Computed values

Within r²SCAN+rVV10, O$_3$ on O-precovered W(110) (half monolayer, threefold hollows, 2×1 periodicity) (coverage 0.88 per nm², reacted: split into 3 × O (on W), 2 O-O bonds opened) is found to have a net Bader charge of the original adsorbate species of -3.28 e and a Φ(with adsorbate) − Φ(without adsorbate) of 0.50 eV.